{"formula": "β-Si3N4(0001) with 6.0 NH2 and 6.0 NH per nm²", "case": "reaction N-H* + ZnMe2 → N-ZnMe* + CH4 (first ligand exchange), 1.50 nm² cell", "xc": "transition-state theory on HSE06-D3(BJ)//r2SCAN+rVV10 with a CCSD(T) cluster correction", "remark": "r2SCAN+rVV10 missed its lab check on barriers", "log10(r/s⁻¹) per free site from the gas at 1 Torr and 100 °C": -7.7, "log10(r/s⁻¹) per free site from the gas at 1 Torr and 200 °C": -5.9, "log10(r/s⁻¹) per free site from the gas at 1 Torr and 300 °C": -4.6, "log10(r/s⁻¹) per free site from the gas at 1 Torr and 400 °C": -3.7, "log10 of the rate constant (s⁻¹) for reaction from the adsorbed state at 100 °C": -5.1, "log10 of the rate constant (s⁻¹) for reaction from the adsorbed state at 200 °C": -1.4}
{"formula": "amorphous In-Ga-O with In:Ga = 1:5", "case": "O atom (bonded to 2 In and 1 Ga; to 1 In and 2 Ga without the defect; 2.95 Å from the defect) at an O vacancy (charge 0; the missing O was bonded to 1 In and 2 Ga; nearest metals Ga at 1.4 Å, In at 2.0 Å, Ga at 2.7 Å, Ga at 2.9 Å and Ga at 3.3 Å)", "xc": "r²SCAN", "remark": "such values missed their lab check; a learned potential made the glass", "¹⁷O NMR quadrupolar coupling parameter C_Q [MHz]": 3.73, "asymmetry ηQ of the quadrupole coupling tensor": 0.69}
{"formula": "interfacial Zr in the Mo(110)/N-TiN(111) coincidence interface (N-terminated TiN)", "case": "area per solute 0.98 nm², supercell with 14:13 surface cells, rotation angle 0.8°, in-plane strains in TiN of 0.2% and -2.7%", "xc": "r²SCAN", "remark": "not checked against measurements; an idealized interface, with no sites tried inside the TiN; the fracture surfaces are metastable", "ΔE_seg^s, bulk Mo substitutional site → Mo fracture surface (negative if segregation is favored) [eV]": -1.32}
{"formula": "Mo3Al", "sg": "Pm-3n", "case": "carbon trapped by the aluminum vacancy, C coordinated by 6 Mo, vacancy formation energy included, referenced to diamond and elemental Al", "xc": "r2SCAN+rVV10 on rescaled r2SCAN geometries", "remark": "not checked against measurements", "solution energy without ZPE correction [eV]": 4.44}
{"formula": "monoclinic HfO2", "sg": "P2_1/c", "case": "Sr(Hf)-Cu(i) pair, charge 0, spin 1/2, about C1 symmetry, nucleus: Cu with 4 O at 1.90 to 1.93 Å and 2 Hf at 2.55 Å, part of the defect and with the most spin", "xc": "HSE06", "remark": "transition-metal guests' couplings missed their lab check; much of the isotropic part may be the PAW potential's error; the orbital term is left out, and may be large", "A_iso(⁶³Cu) [MHz]": -378}
{"formula": "gas-phase reaction of Ir(hfac)(CO)2 with CH3OH giving Ir(CH3O)(CO)2 and hexafluoroacetylacetone (enol form)", "case": "Hhfac: hexafluoroacetylacetone (enol), hfac: hexafluoroacetylacetonate", "xc": "PBE0-D3(BJ)//ωB97X-D3(BJ)", "remark": "the same calculation in ωB97M-V missed its lab check on transition metals' reaction enthalpies", "enthalpy of reaction at 298 K [kJ mol⁻¹]": 140.0}
{"formula": "Nd/Al co-doped CaTiO3 perovskite (6 Nd replacing Ca and 6 Al replacing Ti per 8 f.u.)", "case": "one special quasirandom structure relaxed to zero stress, space group Pm, pseudocubic a ≤ b ≤ c", "xc": "r2SCAN+rVV10", "remark": "this method missed its lab check", "soft-mode frequency (E ∥ a) [cm-1]": 179, "soft phonon frequency for polarization along b [cm-1]": 166, "soft TO mode frequency for E ∥ c [cm-1]": 166, "soft-mode fraction of the ionic dielectric tensor component ε_ion,aa": 0.22, "soft-mode dielectric strength normalised to the sum over all polar phonons (E ∥ b)": 0.18, "fraction of the c-axis ionic permittivity due to the soft mode": 0.23}
{"formula": "HfC", "sg": "Fm-3m", "case": "antimony diffusing by the vacancy mechanism, substitutional on the C site, paired with V_C", "xc": "r²SCAN", "remark": "this method missed its lab check", "activation energy for diffusion with a frozen-in vacancy concentration [eV]": 3.83}
{"formula": "tetragonal (P42/nmc) HfO2 with S on 1.56% of the anion sites", "case": "stress-free, Hf32O63S cell", "xc": "LDA", "remark": "not checked against measurements; the tetragonal cell is distorted, and is tetragonal only on average", "shortest pseudocubic lattice parameter [Å]": 5.036, "intermediate pseudocubic lattice constant [Å]": 5.046, "largest of the three pseudocubic cell lengths [Å]": 5.150}
{"formula": "Co_Sc at the Σ5 (310)[001] STGB in L1₂ Al3Sc", "case": "1.06 nm² per solute atom", "xc": "GGA-PBEsol", "remark": "not checked against measurements; the solute relaxes over 1 Å off that site", "lowest segregation energy, referenced to a substitutional site in bulk Al3Sc (negative values favour segregation) [eV]": -1.43}
{"formula": "the third transition state in the aqueous cleavage of the Sn-N bond of SnF3-NHSn(OH)3 (a cluster model of the oxidised surface of a nitride of Sn) by HF2⁻", "case": "3 further explicit waters, etchant at 1 mol/L, a path on which the metal first binds the new group; at this point: Sn-O forms, Sn-N breaks and H transfer", "xc": "ωB97M-V/SMD//B3LYP-D4", "Wiberg bond index (WBI) for the Sn-N bond to the departing group": 0.12, "IAO partial charge of the central Sn [e]": 2.10, "IAO charge on the leaving N [e]": -0.98, "Wiberg bond index (WBI) for the incipient Sn–O bond": 0.37}
{"formula": "[WO2(C6H4NO2)(OH)2]− in water", "case": "distorted octahedral, singlet, ligand bound by 1 carboxyl O and 1 ring N; ligand, in any protonation state: picolinate", "xc": "ωB97M-V/SMD//B3LYP-D4 with no outer waters", "intrinsic atomic orbital partial charge on tungsten [e]": 2.04, "intrinsic atomic orbital charge on the picolinate ligand [e]": -0.58, "IAO group charge averaged over the hydroxide ligands [e]": -0.47, "average partial charge on an oxo oxygen atom from intrinsic atomic orbital analysis [e]": -0.76, "highest IAO charge on any H atom [e]": 0.402}
{"formula": "amorphous indium gallium zinc oxide with an atomic ratio of In:Ga:Zn = 10:1:1", "case": "In atom (bonded to 6 O; 3.30 Å from the defect) at interstitial H (charge -1; as H on metal; nearest metals Ga at 1.6 Å, In at 2.9 Å, In at 3.1 Å, Zn at 3.2 Å and In at 3.3 Å)", "xc": "LAK on r2SCAN geometries", "remark": "such values missed their lab check, which had only other elements; a learned potential made the glass; the structure isn't a minimum in HSE06; usually not the lowest form at this charge", "C_Q(¹¹⁵In) [MHz]": -216}
{"formula": "amorphous In-Zn oxide (In:Zn = 5:1)", "case": "O atom (bonded to 4 In at 2.09 to 2.42 Å), defect-free, quenched sample 4", "xc": "r²SCAN", "remark": "such values missed their lab check; a learned potential made the glass; the sign means little, as η is near 1", "¹⁷O NMR quadrupolar coupling parameter C_Q [MHz]": 2.82, "asymmetry ηQ of the quadrupole coupling tensor": 0.97}
{"formula": "a-HfO2 on a-InGaZnO4", "case": "O atom (bonded to 3 Hf at 2.04 to 2.13 Å; 2.7 Å from the defect's centre; 1.7 Å into the amorphous HfO2 from the interface) at an O vacancy with added H (charge +3; 2.7 Å into the amorphous HfO2 from the interface) in a stack", "xc": "r2SCAN ΔSCF on HSE06 geometries", "remark": "atoms' shifts narrowly missed their lab check; one small model of the interface; includes a wider rearrangement of the stack; atoms move off their sites; the passivant doesn't stay bonded at the defect", "O 1s core-level shift (CLS) referenced to the same atom in the defect-free cell [eV]": 0.63}
{"formula": "H3PO4-mediated Ti–N bond cleavage in water of Ti(NH2)3–NHTi(NH2)3, a cluster representing a nitrogen-rich titanium nitride", "case": "3 extra explicit H2O, [etchant] = 1 M, incoming ligand coordinates to the metal first", "xc": "B3LYP-D4/C-PCM", "remark": "this method missed its lab check; the metal has fewer neighbors than in many solids, so may react far more easily than its film; the metal may hold too few waters; ωB97M-V's barriers on metals are below measured ones; forms with a further bridge, which can be much lower, were left out", "Gibbs free energy rise ΔG (25 °C, between the two barrier-defining points of ωB97M-V) [kJ mol⁻¹]": 26.7}
{"formula": "an O vacancy with 2 N in place of 2 O beside it near the interface of amorphous HfO2 on amorphous InGa3Zn2O8", "case": "0.7 Å into the amorphous InGa3Zn2O8 from interface 1", "xc": "r²SCAN", "remark": "one site in one model; shallow levels aren't counted; involves a charge at which two N have bonded as N2 or its anion; the defect moves or rebonds away from this site; includes a wider rearrangement of the stack", "energetically favored charge state with the Fermi level at the top of the valence band of amorphous InGa3Zn2O8 [e]": 5}
{"formula": "Mg migration along the fcc Al Σ11 (113)[1-10] symmetric tilt GB", "xc": "GGA-PBEsol", "remark": "the same calculation in r2SCAN missed its lab check", "sum of migration energy along [1-10] and any defect formation energy [eV]": 1.01, "sum of migration energy along [33-2] and any defect formation energy [eV]": 1.41, "activation energy difference relative to bulk diffusion, along the easiest direction [eV]": -0.32, "ΔQ + E_seg for the direction of lowest activation energy, with ΔQ = Qgb − Q_bulk [eV]": -0.45}
{"formula": "hydroxylated α-Al2O3(0001) surface with 15.3 bridging OH groups per nm²", "case": "Hf atom (in a molecule with no bond to the surface; bonded to 4 O) of intact adsorbed Hf(OtBu)4, adsorption density 0.73 nm⁻²", "xc": "r2SCAN ΔSCF on r2SCAN+rVV10 geometries", "remark": "not checked against measurements; less sure for a transition metal in a compound", "core-level Hf 4f7/2 binding-energy shift (relative to Hf bonded to 4 O in gaseous Hf(OtBu)4) [eV]": -0.50, "initial-state part of the Hf 4f7/2 shift (relative to Hf bonded to 4 O in gaseous Hf(OtBu)4) [eV]": 0.07, "final-state (screening) part of the Hf 4f7/2 shift (relative to Hf bonded to 4 O in gaseous Hf(OtBu)4) [eV]": -0.57}
{"formula": "an O vacancy with added 2 H near the interface of SiO2 on the polar faces of GaN", "case": "0.7 Å into the amorphous SiO2 from interface 1, the Ga face, (0001), of GaN against SiO2", "xc": "r²SCAN", "remark": "one site in one model; not checked against measurements", "−ΔE for the capture of 2 free H atoms, with q = +2 before and after capture [eV]": 6.13, "−ΔE for the capture of 2 free H atoms, with q = +1 before and after capture [eV]": 5.71, "−ΔE for the capture of 2 free H atoms, with q = 0 before and after capture [eV]": 6.04, "binding energy w.r.t. 2 gas-phase H atoms (positive when bound), Fermi level at the valence band edge of GaN [eV]": 6.13, "binding energy of 2 H atoms with respect to free atoms, positive for bound, Fermi level at the middle of the GaN band gap [eV]": 6.12, "energy released on binding 2 free H atoms, EF = E_CBM of GaN [eV]": 6.04}
{"formula": "a shorted capacitor of tetragonal (P4mm) KNbO3 (001) between V(001) electrodes", "case": "17 cation planes thick, ending in KO, bcc V strained to fit the film, started as one domain, polarity named as it started, planes counted from the interface that the polarization points away from", "xc": "r2SCAN+rVV10", "remark": "not checked against measurements; the electrode is strained by up to 5.8%; the film split into two opposed domains, so its polarization and field are only means", "layer-projected DOS at the Fermi energy, cation layer 7 [per eV per cation]": 0.0069, "layer-projected DOS at the Fermi energy, cation layer 8 [per eV per cation]": 0.69, "layer-projected DOS at the Fermi energy, cation layer 9 [per eV per cation]": 0.011, "layer-projected DOS at the Fermi energy, cation layer 10 [per eV per cation]": 0.98, "layer-projected DOS at the Fermi energy, cation layer 11 [per eV per cation]": 0.012, "layer-projected DOS at the Fermi energy, cation layer 12 [per eV per cation]": 0.82}
{"formula": "Ru", "sg": "P6_3/mmc", "case": "ordered alloy with hafnium at a site fraction x = 1/16 on the ruthenium sublattice, electrically neutral P-6m2 cell of Ru15Hf, tensile test along [0001], fully relaxed apart from the imposed strain", "xc": "r²SCAN", "remark": "run without spin, though a magnetic state lies lower at the highest stress", "ε_trans along [2-1-10] at ε_axial = +1% [%]": -0.2, "ε_trans along [2-1-10] at ε_axial = +2.5% [%]": -0.6, "ε_trans along [2-1-10] at ε_axial = +5% [%]": -1.1, "ε_trans along [2-1-10] at ε_axial = +7.5% [%]": -1.5, "ε_trans along [2-1-10] at ε_axial = +10% [%]": -1.9, "ε_trans along [2-1-10] at ε_axial = +12.5% [%]": -2.4}
{"formula": "C", "sg": "Fd-3m", "case": "N(C)-N(C) pair, charge +1, spin 1/2, about D3d symmetry, nucleus: N with 3 C at 1.48 Å, part of the defect and with the most spin, mean of 2 alike", "xc": "HSE06", "¹⁴N A-tensor eigenvalue of smallest magnitude [MHz]": 72.1, "intermediate-magnitude principal value of the ¹⁴N hyperfine tensor [MHz]": 72.1, "principal ¹⁴N hyperfine coupling constant of largest magnitude [MHz]": 150, "core spin-polarisation contribution to the ¹⁴N Fermi contact term [MHz]": -26.0}
{"formula": "MgZnO2", "sg": "Pmc2_1", "case": "Ni(Zn) defect, chemically ordered alloy", "xc": "HSE06", "remark": "this method missed its lab check", "most positive stable charge [e]": 1, "lowest charge state that is stable [e]": 0.00}
{"formula": "unmodified cobalt (0001)", "case": "ordered monolayer of the carboxylic acid C11H5F17O2 (R-COOH → RCOO* + ½ H2, R = 1H,1H,2H,2H-perfluorodecyl), coverage 3.17 molecules nm⁻², 1 per surface cell", "xc": "r2SCAN+rVV10 on rev-vdW-DF2 geometries", "remark": "not checked against measurements; uncertain by about 0.2 μB", "coating-induced spin moment change of the ferromagnetic slab [μB per molecule]": 0.5}
{"formula": "zinc interstitial in amorphous ZrSiO4", "case": "total charge +2, sample mean over the set of cells", "xc": "PBEsol on r2SCAN geometries", "remark": "not checked against measurements; a learned potential made the glass", "diffusion barrier for 10 Å of travel starting at the global-minimum site [eV]": 1.61}
{"formula": "reaction Ir(EtCp)(chd)* → Ir(EtCp)* + chd* on Ir(111) precovered with 5.0 O per nm²", "case": "1.61 nm² cell, chd: 1,3-cyclohexadiene", "xc": "harmonic transition-state theory on optB88-vdW//rev-vdW-DF2", "remark": "the same calculation in rev-vdW-DF2 missed its lab check on clean surfaces' barriers; an adsorbed state may be short-lived; the path may rise further; only an estimate, as no saddle converged; may be too fast, as any rise to the separated fragments isn't counted", "log10 of the forward rate constant in s⁻¹ at 200 °C": 11.3, "log10 of the forward rate constant in s⁻¹ at 300 °C": 11.3, "log10 of the forward rate constant in s⁻¹ at 400 °C": 11.3}
{"formula": "antipolar orthorhombic (Pbca) ZrO2 doped with 6.25 cat.% Er, charge-compensated by oxygen vacancies on 1.56% of the O sites", "case": "polar-phase (001) in-plane lattice, ε∥ = -2%, this phase in its lowest-energy epitaxial orientation, single quasirandom Zr30Er2O63 supercell", "xc": "r²SCAN", "remark": "not checked against measurements", "shortest pseudocubic lattice parameter [Å]": 4.985, "intermediate pseudocubic lattice constant [Å]": 5.189, "largest of the three pseudocubic cell lengths [Å]": 5.291}
{"formula": "TS1 for aqueous H3PO4 cleavage of the Sn-N bond in Sn(OH)3-NHSn(OH)3, a cluster for the oxidised Sn nitride surface", "case": "3 further explicit waters, etchant at 1 mol/L, a path on which the metal first binds the new group; at this point: Sn-O forms and H transfer", "xc": "B3LYP-D4/C-PCM", "d(Sn–N) for the bond to the leaving group [Å]": 2.125, "magnitude of the imaginary vibrational frequency [cm-1]": 54, "tin–oxygen separation along the forming bond [Å]": 2.870, "angle between the forming bond and the leaving-group bond [deg]": 76}
{"formula": "first transition state (TS1) for breaking the Si-N bond of the Si3N4 model cluster Si(NH2)(OH)2-NHSiH3 with H2PO4⁻(aq)", "case": "3 further explicit waters, etchant at 1 mol/L, associative path; at this point: Si-O forms", "xc": "B3LYP-D4/C-PCM", "d(Si–N) for the bond to the leaving group [Å]": 1.700, "magnitude of the imaginary vibrational frequency [cm-1]": 100, "silicon–oxygen separation along the forming bond [Å]": 2.400, "angle between the forming bond and the leaving-group bond [deg]": 77}
{"formula": "hydroxylated (101) face of α-cristobalite SiO2 with 4.9 OH nm⁻² present as single silanols", "case": "band of the O-H stretch of weakly hydrogen-bonded OH bonded to Si (the higher in wavenumber of 2 such; 2 modes per cell) at the reacting site before the step O-SiMe3* + WF6 → O-WF5* + SiMe3F (earlier: SiMe3(NMe2) binds at O-H and loses NMe2 as HNMe2), simulation cell of 1.6 nm²", "xc": "r2SCAN+rVV10", "remark": "such values missed their lab check in r2SCAN+rVV10", "harmonic wavenumber of the lowest mode in the band [cm-1]": 3743, "max. harmonic freq. in the band [cm-1]": 3760}
{"formula": "amorphous In-Ga-Zn oxide (In:Ga:Zn = 1:1:2)", "case": "In atom (bonded to 5 O; 2.66 Å from the defect) at interstitial H (charge +1; as a hydroxyl; nearest metals Zn at 2.5 Å, Zn at 2.5 Å, In at 2.7 Å, In at 2.7 Å and In at 2.7 Å)", "xc": "HSE06 on r2SCAN geometries", "remark": "such values missed their lab check, which had only other elements; a learned potential made the glass; includes a lasting rearrangement of the glass", "C_Q(¹¹⁵In) [MHz]": -268}